Calculated properties

Crystal & Case & Method & Remark & Result \\
\hline
gas-phase protolytic ligand exchange between ZrCl$_4$ and CH$_3$C(O)OH forming Zr(CH$_3$C(O)O)Cl$_3$ and HCl & - & ωB97X-D3(BJ) & - & Zr-O distance (new bond in the first product) 2.15 Å; Zr-O Mayer bond order (new bond in the first product) 1.09; Hirshfeld charge on the Zr in the first product 0.66 e; H-Cl distance (new bond in the second product) 1.28 Å; H-Cl Mayer bond order (new bond in the second product) 0.99 \\
clean C54-TiSi$_2$(001) slab & Si atom (bonded to 2 Si and 2 Ti of the surface) of reacted SiCl2 (split into Si (on Si and Ti) and 2 × Cl (on Ti)), 0.64 nm⁻² coverage & RPBE ΔSCF on r2SCAN+rVV10 geometries & its lab check passed, but had no case like this; the thin slab distorts; the surface is metastable, as it has a lower form; other products may be lower & core-level Si 2p3/2 binding energy (from the Fermi level, calibrated to one measured line) 98.34 eV; core-level Si 2p3/2 binding-energy shift (relative to the substrate's own line) -0.74 eV \\
α-cristobalite SiO$_2$(101) at a hydroxyl coverage of 4.9 nm⁻² (one OH per silanol Si) & reaction Y-O-H* + SiMe3(NMe2) → Y-O-SiMe3* + HNMe2 (next cycle's ligand exchange; following O-H* + YCp3 → O-Y(C5H5)2* + CpH and then O-Y(C5H5)2* + H2O → O-Y(C5H5)(OH)* + CpH and then O-Y(C5H5)(OH)* + H2O → O-Y(OH)2* + CpH; the grafted Y is bonded to three O and one OH of the surface), simulation box cross-sectional area: 1.63 nm2 & transition-state theory on HSE06-D3(BJ)//r2SCAN+rVV10 with a ωB97M-V cluster correction & r2SCAN+rVV10 missed its lab check on barriers; a barrierless path may exist; a surface group had already gained or lost an atom, unlike in the equation; the reference surface relaxed to a lower form; the starting fragment isn't quite the equation's & log10 of the rate constant of crossing the barrier in s⁻¹ (from the adsorbed state, 100 °C) -5.9; log10 of the rate constant of crossing the barrier in s⁻¹ (from the adsorbed state, 200 °C) -2.2; log10 of the rate constant of crossing the barrier in s⁻¹ (from the adsorbed state, 300 °C) 0.2; log10 of the rate constant of crossing the barrier in s⁻¹ (from the adsorbed state, 400 °C) 1.9 \\
water-phase oxidation of Si-Si in the silicon model cluster SiHF$_2$-SiH$_3$ by H$_2$O$_2$ with the F⁻ anion & nonconcerted oxidation, 3 additional explicit H₂O, 1 M preformed etchant complex & ωB97M-V/SMD//B3LYP-D4 & this method missed its lab check; no saddle was found, so a constrained structure stands in for it & Gibbs energy of the first transition state relative to the separated reactants (Si-O forms, 25 °C) 14.3 kJ/mol \\
MoO$_2$Cl$_2$* dissociation to MoO$_2$Cl* + Cl* on CO/Mo(321) with 7.2 CO species/nm² & slab area 1.11 × 10⁻¹⁴ cm² per cell & harmonic transition-state theory on RPBE//rev-vdW-DF2 & the barrier may be too high, as the path starts above the reactants' lowest state; the surface itself rearranges; the layer rearranges into a higher form than its reference, and a lower one may exist; may be too fast, as any rise to the separated fragments isn't counted & log10 of the reaction probability per collision from the gas (300 °C, if the layer doesn't block it) 0.0 \\
the gas-phase abstraction GeCl2 + SiCl3 → GeCl + SiCl4 & - & PW6B95-D3(BJ)//ωB97X-D3(BJ) & the same calculation in ωB97M-V missed its lab check on activation energies & activation enthalpy at 298 K (from separated reactants, doublet path) -34.7 kJ/mol \\
low-density amorphous InGaZnO$_4$ (5.53 g/cm³) & O atom (bonded to 2 In and 1 Zn; 2.82 Å from the defect) at an O vacancy with one H 2.6 Å away (charge -1; as H on metal; the missing O was bonded to 2 In and 1 Zn; the metals nearest to the vacant site are In at 1.5 Å, In at 1.9 Å, Zn at 3.3 Å, Zn at 3.4 Å and Zn at 3.5 Å) & r²SCAN & not checked against measurements; a learned potential made the glass; the structure isn't a minimum in HSE06; metals trap two of the electrons, and in HSE06 such forms are almost never as stable as charge +1; without the cell's charged background, about 0.2 eV higher per unit of positive charge; with the core hole its sign may differ & initial-state O 1s binding-energy shift (relative to its element's mean in the defect-free film) -0.32 eV; initial-state O 1s binding-energy shift (relative to the same atom without the defect) 0.09 eV \\
gas-phase SiH$_2$Cl$_2$ activation by IrH(CO)$_3$ through oxidative addition to yield IrH(SiH$_2$Cl)Cl(CO)$_3$ & - & ωB97X-D3(BJ) & - & activation entropy at 298 K and 1 bar (from separated reactants, singlet path) -182.8 J/(mol K); zero-point contribution to the activation enthalpy (from separated reactants, singlet path) 5.2 kJ/mol \\